Calculated properties

bond scission of adsorbed Rh(CH<sub>2</sub>CHCH<sub>2</sub>)<sub>3</sub> that gives Rh(CH<sub>2</sub>CHCH<sub>2</sub>)<sub>2</sub>(CH<sub>2</sub>CHCH)* and H* on rhodium (111)
functional: r²SCAN+rVV10//rev-vdW-DF2
remark: the same calculation in rev-vdW-DF2 missed its lab check; the barrier may be far too high, as the path may not begin at the reactant's lowest pose; it probably has a faster way to split; the slab's lower magnetic state isn't used
energy barrier for the surface reaction from the adsorbed initial state: 1.22 eV